Computed values

## tantalum ruthenium germanide (TaRuGe) (No. 187), (112̄0) face, t_film = 4.3 Å
r2SCAN meta-GGA results
work function: 4.57 eV

## intermetallic Pd₃Bi (No. 51), (100) face, t_film = 21.1 Å
DFT (PBEsol) results
work function: 4.65 eV